DFT results

Compound, Symmetry, System, Functional, Remark, Isotropic ⁴⁵Sc hyperfine coupling a [MHz], Axial ⁴⁵Sc hyperfine coupling b (A∥ = a + 2b) [MHz]
4H-silicon carbide, -, "defect pair of an O interstitial defect and Sc at the Si position, 4H polytype, charge +1, spin 1, on the quasi-cubic site of Si, about C1 symmetry, nucleus: Sc with 1 O at 2.03 Å and 5 C at 2.08 to 2.63 Å, part of the defect, 2.48 Å from the atom with the most spin", HSE, "transition-metal guests' couplings missed their lab check; the ground state is unsure; the orbital term is left out, and may be large", -9.72, 15.9
ordered Hf0.5Zr0.5O2, Pc, "defect pair of an O vacancy and Sc at the Hf position, polar orthorhombic phase, Hf and Zr in alternate (001) planes, charge +2, spin 1/2, on the O site with 2 Hf and 1 Zr at a mean 2.11 Å, about C1 symmetry, nucleus: Sc with 6 O at 2.05 to 2.24 Å, part of the defect, 2.24 Å from the atom with the most spin", HSE, transition-metal guests' couplings missed their lab check, -9.24, 0.95
monoclinic HfO2, P21/c, "Sc on Hf's site next to Sn on Hf's site, charge 0, spin 1/2, about C1 symmetry, nucleus: Sc with 7 O at 2.05 to 2.34 Å, part of the defect, 2.19 Å from the atom with the most spin", DD-PBE0 on HSE06 geometries, transition-metal guests' couplings missed their lab check, -11.8, -0.32
C-type yttria, -, "Sc at the Y position, charge +1, spin 1/2, on the Y site with 6 O at a mean 2.28 Å, about C1 symmetry, nucleus: Sc with 6 O at 2.07 to 2.29 Å, part of the defect, 2.29 Å from the atom with the most spin", PBEsol on HSE06 geometries, transition-metal guests' couplings missed their lab check, -7.55, 0.38